{"formula": "Hf4ReOsRh2", "sg": "P4/mmm, No. 123", "xc": "r²SCAN, with independent particles", "film's extinction coefficient k at 193 nm": 2.50, "film's refractive index n at 193 nm": 2.03, "thickness for an optical density of 3 at 193 nm [nm]": 42}
{"formula": "RbBa4Zr4N8F", "sg": "I4/mmm, No. 139", "xc": "r²SCAN with the gap of HSE06, with independent particles", "film's extinction coefficient k at 193 nm": 1.20, "film's refractive index n at 193 nm": 2.29}
{"formula": "ScGaTi4Nb2O16", "sg": "P2, No. 3", "xc": "r²SCAN with the gap of HSE06, with independent particles", "film's extinction coefficient k at 193 nm": 1.68, "film's refractive index n at 193 nm": 2.33}
{"formula": "Li2CrW2O8", "sg": "P-1, No. 2", "xc": "r²SCAN+U with the gap of HSE06, with independent particles", "film's extinction coefficient k at 193 nm": 1.27, "film's refractive index n at 193 nm": 1.97}
{"formula": "ordered Cd0.25Zn0.75MnS2", "sg": "P1, No. 1", "xc": "r²SCAN with the gap of HSE06, with independent particles", "film's extinction coefficient k at 193 nm": 1.24, "film's refractive index n at 193 nm": 2.36}
{"formula": "rhodium vanadate", "sg": "Cmcm, No. 63", "xc": "r²SCAN with the gap of HSE06, with independent particles", "film's extinction coefficient k at 193 nm": 1.58, "film's refractive index n at 193 nm": 2.82}
{"formula": "Co5Pt2", "sg": "C2/m", "xc": "r²SCAN, with independent particles", "film's extinction coefficient k at 193 nm": 1.76, "film's refractive index n at 193 nm": 1.20, "thickness for an optical density of 3 at 193 nm [nm]": 63}
{"formula": "BiZn4Sb7O16", "sg": "Pm", "xc": "r²SCAN+rVV10 with the gap of HSE06, with independent particles", "film's extinction coefficient k at 193 nm": 1.15, "film's refractive index n at 193 nm": 2.03}
{"formula": "zinc-blende cadmium sulfide", "xc": "r²SCAN with the gap of HSE06, with independent particles", "film's extinction coefficient k at 193 nm": 1.32, "film's refractive index n at 193 nm": 2.84}
{"formula": "Y8Ir13Cu3", "sg": "R-3m, No. 166", "xc": "r²SCAN, with independent particles", "film's extinction coefficient k at 193 nm": 1.97, "film's refractive index n at 193 nm": 1.66, "thickness for an optical density of 3 at 193 nm [nm]": 55}
{"formula": "MgPdF6", "sg": "P-31c", "xc": "r²SCAN with the gap of HSE06, with independent particles", "film's extinction coefficient k at 193 nm": 0.85, "film's refractive index n at 193 nm": 2.26}
{"formula": "Li2Ba6AgRe3N12", "sg": "P21/m, No. 11", "xc": "r²SCAN with the gap of HSE06, with independent particles", "film's extinction coefficient k at 193 nm": 1.18, "film's refractive index n at 193 nm": 2.24}
{"formula": "Cd2ZnI6", "sg": "P-31m, No. 162", "xc": "r²SCAN with the gap of HSE06, with independent particles", "film's extinction coefficient k at 193 nm": 1.33, "film's refractive index n at 193 nm": 2.78}
{"formula": "K2BaYSe3Br", "sg": "P21/m, No. 11", "xc": "r²SCAN with the gap of HSE06, with independent particles", "film's extinction coefficient k at 193 nm": 1.15, "film's refractive index n at 193 nm": 2.16}
{"formula": "BiSbF6", "sg": "Pmn21, No. 31", "xc": "r²SCAN with the gap of HSE06, with independent particles", "film's extinction coefficient k at 193 nm": 0.37, "film's refractive index n at 193 nm": 2.51}
{"formula": "ZnGe2Cl6", "sg": "P-31m, No. 162", "xc": "r²SCAN with the gap of HSE06, with independent particles", "film's extinction coefficient k at 193 nm": 1.18, "film's refractive index n at 193 nm": 2.27}